DFT results

Crystal; System; Method; Remark; Result
sulfur-substituted Zn0.67Mg0.33O in the wurtzite structure at an anion-site concentration of 4.17%; unstressed single-domain crystal, disorder represented by a single Zn32Mg16O46S2 quasirandom cell; HSE06; the same calculation in r2SCAN+rVV10 missed its lab check; "piezoelectric constant d33 12.5 pm/V; piezoelectric constant d31 -5.7 pm/V; piezoelectric constant d15 -8.9 pm/V; piezoelectric constant d33,f of a clamped film (along c) 6.85 pm/V"
La,Al-codoped polar orthorhombic (Pca2_1) ZrO2 with La on 3.12% and Al on 3.12% of the cation sites and compensating vacancies on 1.56% of the O sites; cell and ions relaxed to zero stress, single Zr30LaAlO63 SQS cell, single-domain state, 1 along the long axis, 3 along P measured from the fluorite phase; LDA; not checked against measurements; "piezoelectric constant d33 -4.9 pm/V; piezoelectric constant d31 0.0 pm/V; piezoelectric constant d32 -4.0 pm/V; piezoelectric constant d15 -1.7 pm/V; piezoelectric constant d24 7.3 pm/V; piezoelectric constant d33,f of a clamped film (along c) -6.26 pm/V"
beryllium- and tin-codoped wurtzite AlN, with 4.17% and 4.17% of cation sites occupied, respectively; unstressed single-domain crystal, disorder represented by a single Al44Be2Sn2N48 quasirandom cell; PBEsol; the same calculation in r2SCAN+rVV10 missed its lab check; "piezoelectric constant d33 6.1 pm/V; piezoelectric constant d31 -2.5 pm/V; piezoelectric constant d15 -3.2 pm/V; piezoelectric constant d33,f of a clamped film (along c) 4.53 pm/V"
sodium- and yttrium-codoped wurtzite ZnO, with 8.33% and 8.33% of cation sites occupied, respectively; unstressed single-domain crystal, disorder represented by a single Zn40Na4Y4O48 quasirandom cell; r²SCAN; the same calculation in r2SCAN+rVV10 missed its lab check; "piezoelectric constant d33 22.8 pm/V; piezoelectric constant d31 -10.3 pm/V; piezoelectric constant d15 -14.7 pm/V; piezoelectric constant d33,f of a clamped film (along c) 9.81 pm/V"
wurtzite GaN with Mg on 25% of the cation sites and Ta on 12.5% of the cation sites; stress-free, one quasi-random Ga30Mg12Ta6N48 cell, single domain; r²SCAN; the same calculation in r2SCAN+rVV10 missed its lab check; "piezoelectric constant d33 6.3 pm/V; piezoelectric constant d31 -2.5 pm/V; piezoelectric constant d15 -2.9 pm/V; piezoelectric constant d33,f of a clamped film (along c) 4.45 pm/V"
wurtzite GaN with Ca on 16.7% of the cation sites and Hf on 16.7% of the cation sites; stress-free, one quasi-random Ga32Ca8Hf8N48 cell, single domain; HSE06; the same calculation in r2SCAN+rVV10 missed its lab check; "piezoelectric constant d33 10.1 pm/V; piezoelectric constant d31 -4.5 pm/V; piezoelectric constant d15 -3.9 pm/V; piezoelectric constant d33,f of a clamped film (along c) 5.76 pm/V"
O-deficient orthorhombic Pca2_1 Hf0.75Zr0.25O2 with uncompensated vacancies on 1.56% of the O sites; cell and ions relaxed to zero stress, single Hf24Zr8O63 SQS cell, single-domain state, 1 along the long axis, 3 along P measured from the fluorite phase; LDA; not checked against measurements; "piezoelectric constant d33 -3.5 pm/V; piezoelectric constant d31 -0.9 pm/V; piezoelectric constant d32 -2.0 pm/V; piezoelectric constant d15 -1.6 pm/V; piezoelectric constant d24 7.8 pm/V; piezoelectric constant d33,f of a clamped film (along c) -4.56 pm/V"
w-GaN with 12.5% Ge and 4.17% compensating vacancies on the cation sublattice; unstressed single-domain crystal, disorder represented by a single Ga40Ge6N48 quasirandom cell; LDA; the same calculation in r2SCAN+rVV10 missed its lab check; "piezoelectric constant d33 3.0 pm/V; piezoelectric constant d31 -1.5 pm/V; piezoelectric constant d15 -3.6 pm/V; piezoelectric constant d33,f of a clamped film (along c) 2.27 pm/V"
polar Pca2₁ Hf0.5Zr0.5O2 with cation-site fractions of 3.12% Al and 3.12% Ta; cell and ions relaxed to zero stress, single Hf15Zr15AlTaO64 SQS cell, single-domain state, 1 along the long axis, 3 along P measured from the fluorite phase; HSE06; not checked against measurements; "piezoelectric constant d33 -1.7 pm/V; piezoelectric constant d31 -6.2 pm/V; piezoelectric constant d32 -1.7 pm/V; piezoelectric constant d15 -5.3 pm/V; piezoelectric constant d24 7.1 pm/V; piezoelectric constant d33,f of a clamped film (along c) -3.70 pm/V"
Ga-doped wurtzite Al0.75Sc0.25N with Ga on 8.33% of cation sites; unstressed single-domain crystal, disorder represented by a single Al32Sc12Ga4N48 quasirandom cell; HSE06; the same calculation in r2SCAN+rVV10 missed its lab check; "piezoelectric constant d33 13.5 pm/V; piezoelectric constant d31 -5.1 pm/V; piezoelectric constant d15 -2.6 pm/V; piezoelectric constant d33,f of a clamped film (along c) 8.40 pm/V"
wurtzite Al0.75Sc0.25N with Zn on 8.33% of the cation sites and Si on 8.33% of the cation sites; stress-free, one quasi-random Al28Sc12Si4Zn4N48 cell, single domain; r2SCAN+rVV10; this method missed its lab check; "piezoelectric constant d33 13.3 pm/V; piezoelectric constant d31 -5.1 pm/V; piezoelectric constant d15 -3.0 pm/V; piezoelectric constant d33,f of a clamped film (along c) 8.32 pm/V"
wurtzite Al0.75Sc0.25N with O on 12.5% of the anion sites and compensating vacancies on 4.17% of the cation sites; stress-free, one quasi-random Al34Sc12N42O6 cell, single domain; r2SCAN+rVV10; this method missed its lab check; "piezoelectric constant d33 13.2 pm/V; piezoelectric constant d31 -4.8 pm/V; piezoelectric constant d15 -2.4 pm/V; piezoelectric constant d33,f of a clamped film (along c) 8.48 pm/V"
polar orthorhombic (Pca21) Hf0.5Zr0.5O2 with Dy on 18.8% of the cation sites and compensating vacancies on 4.69% of the O sites; cell and ions relaxed to zero stress, single Hf13Zr13Dy6O61 SQS cell, single-domain state, 1 along the long axis, 3 along P measured from the fluorite phase; PBEsol; "not checked against measurements; the polar phase is strongly distorted; a more distorted form of the stress-free polar phase is lower; uncertain, as one strain is very soft; functionals disagree widely"; piezoelectric constant d33 -0.9 pm/V
polar orthorhombic (Pca21) HfO2 with Yb on 6.25% of the cation sites and compensating vacancies on 1.56% of the O sites; cell and ions relaxed to zero stress, single Hf30Yb2O63 SQS cell, single-domain state, 1 along the long axis, 3 along P measured from the fluorite phase; HSE06; not checked against measurements; "piezoelectric constant d33 -1.5 pm/V; piezoelectric constant d31 -3.3 pm/V; piezoelectric constant d32 -1.6 pm/V; piezoelectric constant d15 -3.2 pm/V; piezoelectric constant d24 5.6 pm/V; piezoelectric constant d33,f of a clamped film (along c) -2.89 pm/V"
polar orthorhombic (Pca21) ZrO2 with Ge on 6.25% of the cation sites and uncompensated vacancies on 3.12% of the O sites; stress-free, one quasi-random Zr30Ge2O62 cell, single domain, axis 1 the long one and 3 along the polarization as counted from fluorite; r2SCAN+rVV10; "not checked against measurements; functionals disagree widely"; "piezoelectric constant d33 -3.9 pm/V; piezoelectric constant d33,f of a clamped film (along c) -6.17 pm/V"
wurtzite Al0.67Sc0.33N with Zn on 8.33% of the cation sites and Si on 8.33% of the cation sites; stress-free, one quasi-random Al24Sc16Si4Zn4N48 cell, single domain; HSE06; the same calculation in r2SCAN+rVV10 missed its lab check; "piezoelectric constant d33 21.9 pm/V; piezoelectric constant d31 -7.9 pm/V; piezoelectric constant d15 -2.7 pm/V; piezoelectric constant d33,f of a clamped film (along c) 11.97 pm/V"
wurtzite AlN alloyed with Sc at 41.7% of cation sites, where Sc-containing and Sc-free basal cation planes alternate; fully relaxed Al28Sc20N48 supercell, single-domain; PBEsol; -; "piezoelectric constant d33 24.4 pm/V; piezoelectric constant d31 -9.3 pm/V; piezoelectric constant d15 -3.8 pm/V; piezoelectric constant d33,f of a clamped film (along c) 11.43 pm/V"
polar orthorhombic (Pca21) ZrO2 with Sm on 6.25% of the cation sites and compensating vacancies on 1.56% of the O sites; stress-free, one quasi-random Zr30Sm2O63 cell, single domain, axis 1 the long one and 3 along the polarization as counted from fluorite; LDA; not checked against measurements; "piezoelectric constant d33 -4.1 pm/V; piezoelectric constant d31 0.5 pm/V; piezoelectric constant d32 -3.4 pm/V; piezoelectric constant d15 -1.4 pm/V; piezoelectric constant d24 9.6 pm/V; piezoelectric constant d33,f of a clamped film (along c) -5.09 pm/V"
polar Pca2₁ HfO2 with cation-site fractions of 12.5% In and 12.5% Ta; cell and ions relaxed to zero stress, single Hf24In4Ta4O64 SQS cell, single-domain state, 1 along the long axis, 3 along P measured from the fluorite phase; PBEsol; not checked against measurements; "piezoelectric constant d33 -2.2 pm/V; piezoelectric constant d31 -5.4 pm/V; piezoelectric constant d32 -1.2 pm/V; piezoelectric constant d15 -3.9 pm/V; piezoelectric constant d24 7.5 pm/V; piezoelectric constant d33,f of a clamped film (along c) -4.06 pm/V"
wurtzite GaN with Mg on 25% of the cation sites and Nb on 12.5% of the cation sites; stress-free, one quasi-random Ga30Mg12Nb6N48 cell, single domain; r²SCAN; the same calculation in r2SCAN+rVV10 missed its lab check; "piezoelectric constant d33 6.5 pm/V; piezoelectric constant d31 -2.6 pm/V; piezoelectric constant d15 -2.9 pm/V; piezoelectric constant d33,f of a clamped film (along c) 4.58 pm/V"
polar orthorhombic (Pca21) HfO2 with Ca on 6.25% of the cation sites and compensating vacancies on 3.12% of the O sites; cell and ions relaxed to zero stress, single Hf30Ca2O62 SQS cell, single-domain state, 1 along the long axis, 3 along P measured from the fluorite phase; LDA; not checked against measurements; "piezoelectric constant d33 -2.2 pm/V; piezoelectric constant d31 -0.2 pm/V; piezoelectric constant d32 -2.6 pm/V; piezoelectric constant d15 -1.1 pm/V; piezoelectric constant d24 6.9 pm/V; piezoelectric constant d33,f of a clamped film (along c) -3.23 pm/V"
La,Si-codoped polar orthorhombic (Pca2_1) Hf0.5Zr0.5O2 with La on 12.5% and Si on 6.25% of the cation sites and compensating vacancies on 3.12% of the O sites; cell and ions relaxed to zero stress, single Hf13Zr13La4Si2O62 SQS cell, single-domain state, 1 along the long axis, 3 along P measured from the fluorite phase; HSE06; "not checked against measurements; the polar phase is strongly distorted; functionals disagree widely"; "piezoelectric constant d33 4.4 pm/V; piezoelectric constant d33,f of a clamped film (along c) 1.70 pm/V"
polar orthorhombic (Pca2_1) Hf0.5Zr0.5O2, Sn on 6.25% of cation sites, uncompensated O vacancies on 3.12% of O sites; cell and ions relaxed to zero stress, single Hf15Zr15Sn2O62 SQS cell, single-domain state, 1 along the long axis, 3 along P measured from the fluorite phase; PBEsol; not checked against measurements; "piezoelectric constant d33 -1.6 pm/V; piezoelectric constant d31 -3.2 pm/V; piezoelectric constant d32 -3.4 pm/V; piezoelectric constant d15 -3.9 pm/V; piezoelectric constant d24 8.6 pm/V; piezoelectric constant d33,f of a clamped film (along c) -3.64 pm/V"
wurtzite Zn0.67Mg0.33O with Na on 4.17% of the cation sites and compensating vacancies on 2.08% of the O sites; stress-free, one quasi-random Zn30Mg16Na2O47 cell, single domain; LDA; the same calculation in r2SCAN+rVV10 missed its lab check; "piezoelectric constant d33 18.0 pm/V; piezoelectric constant d31 -8.0 pm/V; piezoelectric constant d15 -12.0 pm/V; piezoelectric constant d33,f of a clamped film (along c) 8.72 pm/V"